## YCaSb (#129), using the CaScSb cell parameters
DFT-PBEsol results
density of states within about 0.2 eV of the Fermi level: 1.027 states/eV per atom
Drude plasma energy (mean over directions): 1.752 eV
Drude plasma energy (in the basal plane): 1.807 eV
resistivity times mean free path, ρλ (mean over directions): 32.46 10⁻¹⁶ Ω m²
resistivity times mean free path, ρλ (in the basal plane): 30.00 10⁻¹⁶ Ω m²